Simulation summary

[HSE06] Na3Zn2NiF9 (P-3m1): magnitude of the largest Ni magnetic moment within atomic spheres = 1.75 μB
[r2SCAN] ScAgGa2 (Cmcm): bulk resistivity times mean free path along the axis where the product is largest = 18.7 ×10⁻¹⁶ Ω m²
[r2SCAN+rVV10] CsRb2Cl3 (Immm): electron effective mass m* = 0.43 mₑ
[r2SCAN] Ca2Pd12Si7 (P-3): real part of the dielectric function at 633 nm = -3.9, imaginary part of the dielectric function at 633 nm = 17